Computed values

compound	space group	system	theory	remark	result
F6NbZr	#225	under biaxial strain of -1% in the (111) plane	SevenNet-l3i5 (machine-learned potential)	-	elastic strain energy 0.272 meV/atom; direction-averaged in-plane stress σip (positive for tension) -0.215 GPa
B2NP	#25	pressurized to 1.5 GPa	GW (G0W0 from PBEsol)	-	calculated Eg 1.91 eV
LuO8ScTa2	#5	under biaxial strain of -2% in the (001) plane	PBE	-	calculated Eg 3.82 eV
Co3Ir	#25	-	LDA	-	electronic DOS in a window of about ±0.2 eV centered on the Fermi energy 1.294 states/eV per atom; average band velocity magnitude at EF 2.468 10⁵ m/s; spin polarization around the Fermi energy 4.27 %; largest atomic spin magnetic moment 1.593 Bohr magnetons
Cs2Se2Te	#36	uniaxially strained by -0.8% along [010]	PBE	-	hole effective mass (harmonic mean over directions) 1.648 m₀; elastic strain energy 0.216 meV/atom; tension-positive uniaxial stress -0.160 GPa
Pb3S2Se2Sn	#47	-	PBE	-	unit cell dimension a 4.304 Å; b lattice parameter 6.071 Å; unit-cell parameter c 8.612 Å; D_calc 7.102 g/cm3; average nearest-neighbor distance ⟨dNN⟩ 3.025 Å; shortest Pb nearest-neighbour distance 3.035 Å
GeO8SiSn2	#65	-	rigid-ion Morse (force field)	-	bulk elastic modulus 254 GPa
h-BN	P63/mmc	+1.6% uniaxial strain along [11-20]	rev-vdW-DF2	-	lowest optical phonon frequency at Γ (imaginary shown as negative) 35.78 cm-1
ordered NiGe0.25Si0.75	#38	under biaxial strain of +0.75% in the (001) plane	LDA	-	electronic DOS in a window of about ±0.2 eV centered on the Fermi energy 0.278 states/eV per atom; elastic strain energy 1.249 meV/atom; direction-averaged in-plane stress σip (positive for tension) 2.362 GPa
FeCo5Pt6	Cmmm	+1.5% biaxial strain in the (001) plane	MACE-MPA-0 (machine-learned potential)	-	elastic strain energy 7.966 meV/atom; direction-averaged in-plane stress σip (positive for tension) 6.160 GPa
orthorhombic GeNi	-	strained +2.25% in shear between [001] and [010]	SCAN	doubtful: the k-mesh, or the interpolation on it, may be too coarse	electronic DOS in a window of about ±0.2 eV centered on the Fermi energy 0.291 states/eV per atom
CoGa3	#136	uniaxially strained by +1% along [100]	PBE	-	electronic DOS in a window of about ±0.4 eV centered on the Fermi energy 0.392 states/eV per atom; elastic strain energy 0.798 meV/atom; tension-positive uniaxial stress 1.602 GPa
HfO8SiTi2	#47	pressurized to 5 GPa	B3LYP	-	calculated Eg 3.17 eV
Pb2TiHfO6	P4mm	-	vdW-DF-C09	-	electron band mass 0.77 m₀
TmCr5Cd	P63/mmc	-	PBE	-	volume 15.6 Å³ per atom
InPtSn	#216	-	PET-MAD-S 1.6 (machine-learned potential)	-	enthalpy of formation -0.57 eV per atom